Computed values

formula & symmetry & system & theory & result \\
\hline
Rh$_{3}$IrAl$_{4}$ & P4/mmm, tetragonal & - & HSE & V/N 13.1 Å³ per atom \\
PtIr & Pmmn, orthorhombic & - & GGA-PBEsol & V/N 14.5 Å³ per atom \\
W2NbCN2 & Imm2 & on the lattice of Ta2NbCN2 & GGA-PBEsol & electronic DOS in a window of about ±0.4 eV centered on the Fermi energy 0.378 states/eV per atom \\
In$_{3}$Al$_{2}$P$_{2}$As$_{3}$ & R3m, rhombohedral & (0001)-plane biaxial strain: +1%, cell clamped out of plane & LDA & theoretical E$_{g}$^dir 0.228 eV \\